Calculated properties

InGaN2 (P-4m2, no. 115) by r²SCAN → bulk modulus B 165 GPa
HfMoN2O2(110) slab (C2/m, no. 12), 3.7 Å film by r²SCAN (remark: doubtful: the cells may differ in a second way, such as a distortion that only some of them made, so their differences needn't come from the stated change) → surface energy σ 0.73 J/m²
α-quartz SiO2 (P3221) by LAK → computed band gap 6.39 eV [experiment: band gap = 9.0 eV (quartz, approximate)]
Tl2O (R-3m), sheet, 2 layers by rev-vdW-DF2 → conduction band minimum below the vacuum level 4.19 eV
BiSbI6 (R3, no. 146) by PBE+D3(BJ) → electron effective mass m* 0.50 m₀
Nb2WMo(010) slab (Cmm2, no. 35), 4.6 Å film by PBE → surface energy σ 2.58 J/m²
TiVSi4 (Amm2), (010) surface, 5.2 Å film by PBEsol → work function φ 4.59 eV
SnPtS2Se2 (P3m1, no. 156), Ga substitutional on Sn (Ga_{Sn}), 1 in 4 by PBE+D3(BJ) (remark: doubtful) → total spin moment ms of the cell 0.440 μ_B, largest single-site spin moment (m_max) 0.033 μ_B
HfSiC2(11-20) slab (P3m1, no. 156), 6.7 Å film by PBE → conduction band minimum below the vacuum level 2.80 eV
titanium monosilicide(110) slab (Fm-3m, no. 225), 9.0 Å film by PBEsol → work function φ 4.54 eV
CoCu2(111) slab (Fm-3m, no. 225), 12.8 Å film by PBE (remark: doubtful: the cells may differ in a second way, such as a distortion that only some of them made, so their differences needn't come from the stated change) → average DOS within approximately ±0.2 eV of the Fermi level 1.150 states/eV per atom, spin polarization near the Fermi level -72.74 %, largest single-site spin moment (m_max) 1.586 μ_B
Ga2AlAs3 (Cmc21, no. 36) by r²SCAN → cell parameter a 3.999 Å, b 20.76 Å, c 6.589 Å, mass per unit volume 4.750 g cm⁻³, mean nearest-neighbour (NN) spacing 2.451 Å, minimum interatomic distance 2.449 Å
Zn3SeTe2 (Imm2), (100) surface, 4.2 Å film by HSE06@PBE → IP 6.06 eV
Sb4S3Te3 (C2/m) by PBE → formation enthalpy -0.14 eV per atom
w-BN (P63mc), (11-20) surface, 8.9 Å film by PBE → mean nearest-neighbour (NN) spacing 1.512 Å, film thickness measured between the outermost atomic centers 7.578 Å, minimum interatomic distance 1.417 Å
Ru2RhAl3 (P-3m1, no. 164) by PBE → ΔH_mix relative to RuAl (Pm-3m) and RhAl (Pm-3m) -27.50 meV atom⁻¹
Cu3TaSeS3 (R3m, no. 160) by rSCAN → computed band gap 1.96 eV
Tl2SiF6 (Fm-3m), neutral Tl vacancy, 36-atom cell by r2SCAN+rVV10 → total spin moment ms of the cell 1 μ_B, largest single-site spin moment (m_max) 0.378 μ_B
Ga5P2Bi3 (Imm2, no. 44) by PBE → average DOS within approximately ±0.4 eV of the Fermi level 0.102 states/eV per atom
Hf3SnZr4S16 (C2/m) by rev-vdW-DF2 → orientationally averaged effective hole mass (harmonic average) 0.619 m₀, ΔH_mix relative to HfZrS4 (P2/m) and SnZrS4 (P2/m) 8.760 meV atom⁻¹
tantalum pentoxide(010) slab (Cmmm, no. 65), 13.0 Å film by PBEsol → mean nearest-neighbour (NN) spacing 1.929 Å, film thickness measured between the outermost atomic centers 11.01 Å, minimum interatomic distance 1.881 Å
carbon, freestanding sheet by LAK → computed HOMO-LUMO gap 0.000 eV
valentinite (antimony trioxide), (001)-oriented surface, 10.8 Å film by PBEsol+D3(BJ) → conduction band minimum below the vacuum level 3.39 eV
chalcopyrite lithium indium telluride, neutral In monovacancy (V_{In}), 32-atom cell, from the pure elements by PBEsol → defect formation enthalpy ΔHf 2.75 eV
Ti3CN2 (P-3m1, no. 164), Sn substitutional on Ti (Sn_{Ti}) (next to 6 N), 1 in 12 by PBE → average DOS within approximately ±0.4 eV of the Fermi level 0.415 states/eV per atom
Ti2CN (I41/amd, no. 141), As substitutional on N (As_{N}), 1 in 8 by r²SCAN → substitution energy 5.36 eV
Ti2NbVSi8 (Pmm2, no. 25), Ge substitutional on Si (Ge_{Si}) (site 1 of 8), 12.5% Ge by revTPSS → average DOS within approximately ±0.4 eV of the Fermi level 0.440 states/eV per atom
pyrite-type platinum dibismuthide(001) slab, 13.4 Å film by r²SCAN (remark: doubtful: it includes the strain energy of another functional's geometry) → surface energy σ 0.66 J/m²
Ga3Al2P3As2 (R3m), (11-20) surface, 5.8 Å film by LDA → conduction band minimum below the vacuum level 5.29 eV
Cu3Ni (Pm-3m) by SevenNet-l3i5 (machine-learned potential) → formation enthalpy 0.01 eV per atom
Pt2GeSi (Pmn21) by PBEsol → mean atomic volume 15.5 Å^3/atom
theta-tantalum nitride(11-20) slab (P-6m2, no. 187), 8.9 Å film by PBE → work function φ 4.45 eV [experiment: TaN (phase not stated): work function = 4.3 eV (film, approximate, gate metal)]